1. monoclinic Ca2AgZn3 (space group Cm): r2SCAN meta-GGA nearest neighbours (Zn–Zn) 2.59 Å, nearest neighbours (Ag–Zn) 2.67 Å, nearest neighbours (Ca–Ag) 3.12 Å, nearest neighbours (Ca–Zn) 3.12 Å